According to RPBE + defect scattering theory, Si<sub>i</sub> in Rh<sub>2</sub>Si (rhodium silicide) (Pnma) (remark: not checked against measurements; a host atom left its site as it relaxed; may depend on the cell's size) has an average residual resistivity per at.% over crystal directions, dilute limit of 94.3 μΩ cm per at.%.
According to r2SCAN+rVV10, monolayer H-MoTe2 on a polar monolayer of α-In2Se3-type Ga2S3 (1×1 on 1×1 cells, the polar layer strained to fit, the polar layer's dipole away from H-MoTe2, which lies on its sixfold side) (remark: not checked against measurements) has an interlayer binding energy per unit area of 19.95 meV/Å^2, a distance from the top atomic plane of the lower layer to the bottom atomic plane of the upper layer of 3.310 Å, a vacuum-to-vacuum electrostatic potential step (top minus bottom) of -1.494 V and an electron transfer from the polar layer to H-MoTe2 of -5.09 ×10¹² cm⁻².
At the ωB97M-V//ωB97X-D3(BJ) level, gaseous MoMeF2 (name: difluoro(methyl)molybdenum) shows a 2S+1 (ground state) of 4.
According to rev-vdW-DF2, the S_Co defect 0.1 Å beneath the Co/Si-terminated (100) surface of CoSi (S relaxes off the site) (remark: metastable, as the impurity lies lower away from the site) has a S height above the topmost atoms of the clean surface of 1.06 Å, an off-site displacement of S of 1.85 Å, a shortest S–Co distance of 2.29 Å, a shortest S–Si distance of 2.30 Å, a net Bader charge of S of -0.93 e and a maximum displacement of the host atoms of 0.18 Å.
According to ωB97X-D3(BJ), gaseous Ga(NEtMe)2⁺ (singlet, cation of: bis(ethylmethylamido)gallium) has a q<sub>Hirshfeld</sub>(Ga) of 0.70 e and a Hirshfeld charge on each ethylmethylamido ligand of 0.15 e.
At the HSE06 on r2SCAN geometries level, an O atom (bonded to 2 In and 1 Ga at 1.86 to 2.22 Å) in amorphous InGaZnO<sub>4</sub> generated with a cooling rate of 3 K/ps (defect-free, quenched sample 4) (remark: such values missed their lab check; a learned potential made the glass) shows a C_Q(¹⁷O) of 5.68 MHz.
At the transition-state theory with Eckart tunneling on PW6B95-D3(BJ)//ωB97X-D3(BJ) level, the gas-phase abstraction HfF4 + CH3 → HfF3 + CH3F (remark: not checked against measurements; strong spin-orbit coupling is left out) shows a log10 of the bimolecular rate constant in cm³/(molecule·s) at 100 °C (high-pressure limit) of -38.6, a log10 of the bimolecular rate constant in cm³/(molecule·s) at 200 °C (high-pressure limit) of -33.0, a log10 of the bimolecular rate constant in cm³/(molecule·s) at 300 °C (high-pressure limit) of -29.3 and a log10 of the bimolecular rate constant in cm³/(molecule·s) at 400 °C (high-pressure limit) of -26.6.
According to HSE06 hybrid DFT, a Si dangling bond (backed by three N) with B in place of the Si near the interface of SiO2 on Si3N4 (2.0 Å into the amorphous Si3N4 from interface 1) (remark: one site in one model; shallow levels aren't counted) has a charge state stable throughout the band gap of amorphous Si<sub>3</sub>N<sub>4</sub> of 0.00 e.
According to HSE06 on r2SCAN geometries, an O atom (bonded to 4 In; 3.37 Å from the defect) at an O vacancy (charge 0; the missing O was bonded to 4 In; nearest metals In at 1.6 Å, In at 1.8 Å, In at 2.4 Å, In at 2.5 Å and In at 3.7 Å) in a-In<sub>2</sub>O<sub>3</sub> (remark: such values missed their lab check; a learned potential made the glass) has a C_Q(¹⁷O) of 2.81 MHz.
According to PBEsol on HSE06 geometries, the H<sub>i</sub>-Si<sub>Al</sub> associate in α-aluminium oxide (charge -1, spin 1/2, about C3 symmetry, nucleus: Al with 6 O at 1.78 to 1.99 Å, 3.94 Å from the atom with the most spin, mean of 3 alike) (remark: the isotropic part lacks core polarization) has an isotropic hyperfine parameter a for ²⁷Al of 8.44 MHz and a b(²⁷Al) = (A<sub>∥</sub> − A<sub>iso</sub>)/2 of 0.49 MHz.
At the rev-vdW-DF2 on r2SCAN+rVV10 geometries level, one H2O molecule in Si<sub>4</sub>O<sub>5</sub>N<sub>2</sub> (amorphous) (remark: not checked against measurements; a learned potential made the glass; for the intact gas, which may also react with the glass) shows a median over 5 cells of the minimum solution energy (relative to the free gas, negative if bound) of -0.58 eV.
At the ωB97M-V/SMD//B3LYP-D4 level, the aqueous cleavage of the In-P bond of In(OH)2(H2O)-PH2 (a cluster model of InP) by H2SO4 (3 further explicit waters, etchant at 1 mol/L, its parts already together, a path on which the metal first binds the new group) (remark: this method missed its lab check; the change with temperature is unreliable; the metal has fewer neighbors than in many solids, so may react far more easily than its film; the metal may hold too few waters; ωB97M-V's barriers on metals are below measured ones) shows an overall free-energy barrier ΔG‡ (80 °C, largest climb from the reactants or any earlier minimum) of 81.7 kJ mol⁻¹, a log10 of the Eyring rate constant per bond (s⁻¹) at 80 °C and 1 M preassociated etchant of 0.8, an overall free-energy barrier ΔG‡ (160 °C, largest climb from the reactants or any earlier minimum) of 80.1 kJ mol⁻¹ and a log10 of the Eyring rate constant per bond (s⁻¹) at 160 °C and 1 M preassociated etchant of 3.3.
At the ωB97M-V/SMD//B3LYP-D4 level, Ge–H bond scission by HF(aq) in the GeH(SiH<sub>3</sub>)<sub>2</sub>–H cluster model of SiGe (3 further explicit waters, etchant at 1 mol/L, direct path with no adduct) (remark: this method missed its lab check) shows an electronic energy of the entrance-channel complex relative to the separated-reactant asymptote of -18.3 kJ mol⁻¹, an electronic energy of the transition state relative to the separated reactants (Ge-F forms, Ge-H breaks and 4 H transfers) of 102.9 kJ/mol and an E<sub>elec</sub>(PC) rel. to isolated reactants of -5.6 kJ mol⁻¹.
At the r2SCAN meta-GGA level, a Ga atom (bonded to 4 O; to 5 O without the defect; 2.60 Å from the defect) at an O vacancy (charge 0; the missing O was bonded to 1 Ga and 3 Zn; nearest metals Zn at 1.5 Å, Zn at 1.6 Å, Zn at 1.9 Å, Ga at 2.6 Å and Zn at 3.1 Å) in amorphous In-Ga-Zn-O (In:Ga:Zn = 1:3:6) (remark: such values missed their lab check; a learned potential made the glass; includes a lasting rearrangement of the glass) shows a quadrupole interaction constant C_Q of the ⁷¹Ga nucleus of 26.3 MHz and a η (EFG) of 0.07.
According to r2SCAN meta-GGA, an O atom (bonded to 1 In, 1 Ga and 2 Zn at 1.85 to 2.33 Å) in amorphous In-Ga-Zn-O (In:Ga:Zn = 4:2:3) (defect-free, quenched sample 3) (remark: such values missed their lab check; a learned potential made the glass) has a C_Q(¹⁷O) of 2.09 MHz and a η (EFG) of 0.37.
According to r2SCAN+rVV10, the reaction OH* + EtSH → SEt* + H2O (surface group's replacement) on OH-terminated anatase TiO<sub>2</sub>(001) with 4.7 terminal OH groups per nm² (1.28 nm² cell) (remark: not checked against measurements; the barrier may be largely the molecule's release from another site) has an energy barrier measured from the adsorbed state of 0.75 eV, a transition state energy with respect to the isolated reactants of 0.07 eV, a backward barrier from the adsorbed products of 0.20 eV and an overall energy barrier including desorption (largest rise from any state to a later one) of 1.00 eV.